formula; symmetry; system; functional; result
Li4AlOsO6; C2, monoclinic; Os-189 Moessbauer spectrometry; r²SCAN; "eQV_zz(Os) 4.33 mm/s; Vzz at the Os nucleus 6.08 ×10²¹ V/m²; osmium electric field gradient (EFG) asymmetry parameter 0.30"
Y2IrPd3Ge4; P4mm, tetragonal; -; r²SCAN; "Vzz at the Ir nucleus 1.97 ×10²¹ V/m²; iridium electric field gradient (EFG) asymmetry parameter 0.00; size of the Ir NMR quadrupolar coupling CQ 38.9 MHz; highest-frequency Ir NQR line 19.4 MHz"
SrGdCrO4; I4mm, tetragonal; -; r2SCAN + spin-orbit coupling; "magnetocrystalline anisotropy coefficient 0.31 MJ/m³; E_MCA 0.087 meV per magnetic atom"
RbTlCuBr6; P1; -; r2SCAN+rVV10 shifted to the HSE06 gap; α at 589 nm (direct transitions only) 4.0 per μm
Y2Pt6CuB; R-3m, rhombohedral; -; r²SCAN; Vzz at the B nucleus -0.34 ×10²¹ V/m²
CrMnFeGe; I-4m2, tetragonal; -; r²SCAN; "plasma frequency ωp 3.16 eV; rms electron group velocity at EF 2.97 ×10⁵ m/s; ρλ 15.9 ×10⁻¹⁶ Ω m²; lowest free-carrier plasma energy 2.75 eV; maximum plasma frequency 3.35 eV; resistivity × MFP along the best axis 13.2 ×10⁻¹⁶ Ω m²"
CaIr4In2Ge4; I-42m, tetragonal; -; r²SCAN; "size of the Ir NMR quadrupolar coupling CQ 312 MHz; highest-frequency Ir NQR line 160 MHz"
Se55Ga29S16 glass; -; -; r2SCAN with HSE06's shift; calculated optical band gap (Tauc) 1.816 eV